First-principles data

AgY5Zn2 in Fmmm, neutral yttrium vacancy (15-fold site), cell size N_atoms = 32 by r2SCAN+SOC → density of states within about 0.4 eV of the Fermi level 1.088 states/eV per atom
hexagonal O3W in P6/mmm, silver at the tungsten position, 11.1% Ag substitution by r2SCAN → lattice constant a 7.384 Å, lattice constant c 3.801 Å, mean distance from the doped site to its 6 nearest neighbours 1.961 Å, change in volume per atom 0.102 %
AlAsGa4Sb4 in R3m, lead at the aluminum position, 1 of 4 replaced by PBEsol → substitution energy 1.2 eV
Ca4PBr5 in C2/m, (010) surface, 6.2 Å film by r2SCAN → calculated smallest direct gap 1.408 eV
Ag6Pt5, film, in (100) orientation,, roughly 9 Å in thickness, a {211} face of the cubic parent, outermost platinum substituted with nickel by HSE06 (remark: doubtful) → work function 4.4 eV
NbSn2 in Fddd by SG4 → formation energy -0.3 eV/atom
Co2NbRu4Ta in P4/mmm, neutral niobium antisite on the tantalum site, cell size N_atoms = 32 by PBEsol → density of states within about 0.4 eV of the Fermi level 1.060 states/eV per atom
RbLi2YCl6 in R-3, neutral Y interstitial, 40-atom cell, from the pure elements by PBEsol → formation energy 2.2 eV
LiLuS2 in R-3m by optB86b-vdW → calculated band gap 2.0 eV
ordered Ta0.8Nb0.2C in I4/m, (001) face, slab thickness = 8.9 Å by v2-sregTM → work function 3.5 eV
As2Sc3Te in I4/mmm, neutral scandium self-interstitial, cell size N_atoms = 30 by BEEF-vdW → density of states within about 0.4 eV of the Fermi level 0.563 states/eV per atom
CuGaMg3Y3Zn in P3 by TM → density of states within about 0.4 eV of the Fermi level 0.754 states/eV per atom
Al4CO4 in Cmc2_1, germanium at the oxygen position (site 2 of 3), 1 of 16 replaced by r2SCAN → lattice constant a 5.742 Å, lattice constant b 8.592 Å, lattice constant c 9.221 Å, mean distance from the doped site to its 3 nearest neighbours 2.471 Å, change in volume per atom 2.093 %
In4Pd3Pt in R-3m, neutral platinum vacancy, 32 atoms per supercell, pure elements as reference by PET-OMAD-S (machine-learned potential) → formation energy 0.8 eV
Ge2Hf3SiTi3 in P-62m, (10-10) face, slab thickness = 6.0 Å by PBEsol → work function 3.9 eV
O5TaV in Pnma, bromine at the oxygen position (site 1 of 4), 1 of 20 replaced by PBEsol (remark: doubtful) → net spin moment of the cell 0.245 μB, largest spin moment on one atom 0.068 μB
orthorhombic CsIO4 in Pnma by HSE03+SOC → calculated smallest direct gap 4.557 eV
Y3ZnAl2 in P4/mmm, Ni substituting for Al, 1 in 8 by r2SCAN → lattice constant a 3.565 Å, lattice constant c 10.83 Å, mean distance from the doped site to its 8 nearest neighbours 3.008 Å, change in volume per atom -0.721 %
Si6Ta2Ti in C222 by PET-MAD-S 1.6 (machine-learned potential) → shear modulus (Hill average) 133.5 GPa, Young's modulus (Hill average) 310.9 GPa, highest zone-centre vibration of the computed cell 385.3 cm⁻¹, Poisson's ratio (Hill average) 0.165, longitudinal speed of sound in a polycrystal 6.630 km/s, transverse speed of sound in a polycrystal 4.200 km/s
V3Cr3Mn2 in Pmmm, Ni substituting for Cr (next to 2 Cr and 6 V), 1 in 12 by PBEsol → density of states within about 0.4 eV of the Fermi level 0.718 states/eV per atom
CaRuP in P4/nmm by r2SCAN → formation energy -0.9 eV/atom
Ga8N7P in Cm, neutral nitrogen vacancy (site 3 of 5), 32 atoms per supercell, pure elements as reference by MACE-MPA-0 (machine-learned potential) → formation energy 2.9 eV
Co2PdSi2 in P4/mbm by PET-OMat-S (machine-learned potential) → shear modulus (Hill average) 89.94 GPa, Young's modulus (Hill average) 234.9 GPa, elastic constant C11 340.0 GPa, elastic constant C12 152.0 GPa, elastic constant C13 114.4 GPa, elastic constant C33 372.8 GPa
BaNb5O8 in P4/m by r2SCAN+D3(BJ)-ATM → density of states within about 0.4 eV of the Fermi level 0.167 states/eV per atom
In4AlAs3Sb2 in R3m by r2SCAN → formation energy -0.3 eV/atom
TaNbC2 in I41/amd by PBEsol → lowest optical phonon at the zone centre (negative if imaginary) 156.4 cm⁻¹
AlMg2NaS4 in I-42m by PBEsol → formation energy -1.3 eV/atom
GePd4Pt2Si2 in P1, iron at the platinum position (3-fold site), 1 of 6 replaced by HSE06 (remark: doubtful: it includes the strain energy of another functional's geometry) → substitution energy 1.0 eV
Hf3O8V in C2/m, neutral oxygen vacancy (site 1 of 3), 36 atoms per supercell, pure elements as reference by HSE06 (remark: doubtful: it includes the strain energy of another functional's geometry) → formation energy 4.3 eV
wurtzite MgTe in P63mc, Y substituting for Mg, 1 in 24 by DD-r2SCANH (remark: doubtful: the k-mesh, or the interpolation on it, may be too coarse) → calculated widest gap near the Fermi level 3.479 eV, largest spin moment on one atom 0.030 μB; vs experiment: undoped MgTe (β, wurtzite, P63mc): band gap 3.49 eV (direct)
GaInSSe in Pmn2_1, (100) face, slab thickness = 7.7 Å by LDA → calculated smallest direct gap 1.179 eV
ordered Cs1.5K0.5S in P-4m2, strontium at the cesium position (site 2 of 3), 1 of 12 replaced by r2SCAN → lattice constant a 5.675 Å, lattice constant c 8.021 Å, mean distance from the doped site to its 4 nearest neighbours 3.053 Å, change in volume per atom 0.715 %